First-principles data

Within PBEsol, FeCoPtNi (Pmmm) (+1% biaxial strain in the (001) plane) is found to have a unit cell dimension a of 3.627 Å, a lattice constant b of 3.651 Å, a unit-cell parameter c of 3.658 Å, a volumetric mass density of 12.63 g/cm3, a ⟨d_NN⟩ of 2.573 Å and a shortest Fe–X distance (X in the first shell) of 2.573 Å.
Within r²SCAN, ZnCdGe2O6 (R3, no. 146) is found to have a unit cell dimension a of 5.062 Å, a unit-cell parameter c of 14.43 Å, a volumetric mass density of 6.520 g/cm3 and a ⟨d_NN⟩ of 1.927 Å.
Ca5Ni9P7 (P-6) was studied in PBE, where its unit cell dimension a equals 9.958 Å and its unit-cell parameter c equals 3.788 Å.
Within PBE, AlIn3P2As2 (Pmm2, no. 25) (-1.5% biaxial strain in the (001) plane) is found to have a unit cell dimension a of 4.135 Å, a lattice constant b of 4.150 Å, a unit-cell parameter c of 12.11 Å, a volumetric mass density of 4.661 g/cm3, a ⟨d_NN⟩ of 2.533 Å and a shortest In–X distance (X in the first shell) of 2.568 Å.
Within LDA, CoAl4 (C2/m) (at 10 GPa) is found to have a unit cell dimension a of 8.909 Å, a lattice constant b of 2.674 Å, a unit-cell parameter c of 6.366 Å, a volumetric mass density of 4.312 g/cm3 and a ⟨d_NN⟩ of 2.451 Å.
BiLiI4 (Imma, no. 74) was studied in r²SCAN, where its unit cell dimension a equals 8.631 Å, its lattice constant b equals 8.847 Å, its unit-cell parameter c equals 12.32 Å, its volumetric mass density equals 5.109 g/cm3, its ⟨d_NN⟩ equals 3.045 Å and its shortest Bi–X distance (X in the first shell) equals 3.065 Å.
Within PBEsol, ZrHfN2 (Pmmn, no. 59) is found to have a unit cell dimension a of 3.143 Å, a lattice constant b of 5.417 Å, a unit-cell parameter c of 5.446 Å, a volumetric mass density of 10.66 g/cm3 and a ⟨d_NN⟩ of 2.255 Å.
Zn2SnMgO4 (P-42m, no. 111) (+0.8% uniaxial strain along [001]) was studied in PBE, where its unit cell dimension a equals 4.843 Å, its unit-cell parameter c equals 4.789 Å, its volumetric mass density equals 4.994 g/cm3, its ⟨d_NN⟩ equals 2.060 Å, its shortest Mg–X distance (X in the first shell) equals 2.026 Å and its distance from magnesium to the furthest atom in its first coordination sphere equals 2.026 Å.
Within PBEsol, TaTiBa2O6 (P4/mmm, no. 123) (-2% biaxial strain in the (110) plane) is found to have a unit cell dimension a of 5.696 Å, a unit-cell parameter c of 3.964 Å, a volumetric mass density of 7.745 g/cm3, a ⟨d_NN⟩ of 2.153 Å, a shortest O–X distance (X in the first shell) of 1.977 Å and a distance from oxygen to the furthest atom in its first coordination sphere of 2.068 Å.
Zr3HfO8 (Pmmm, no. 47) (at 9 GPa) was studied in PBE, where its unit cell dimension a equals 3.565 Å, its lattice constant b equals 5.042 Å, its unit-cell parameter c equals 7.131 Å, its volumetric mass density equals 7.517 g/cm3, its ⟨d_NN⟩ equals 2.182 Å and its shortest O–X distance (X in the first shell) equals 2.181 Å.
SnBi (I-4m2) was studied in PBEsol, where its unit cell dimension a equals 6.087 Å, its unit-cell parameter c equals 3.236 Å, its volumetric mass density equals 9.078 g/cm3, its ⟨d_NN⟩ equals 3.149 Å, its shortest Bi–X distance (X in the first shell) equals 3.149 Å and its distance from bismuth to the furthest atom in its first coordination sphere equals 3.236 Å.
WNbO5 (I4mm, no. 107) was studied in PBEsol, where its unit cell dimension a equals 5.226 Å, its unit-cell parameter c equals 9.305 Å, its volumetric mass density equals 4.663 g/cm3 and its ⟨d_NN⟩ equals 1.866 Å.